DFT results

r²SCAN gives a neutral V_Zr center (14-fold site) in Zr₃Pd₅ in P4/mmm (supercell size: 32 atoms) an electronic density of states near the Fermi level (within about 0.4 eV) of 0.564 states/eV per atom.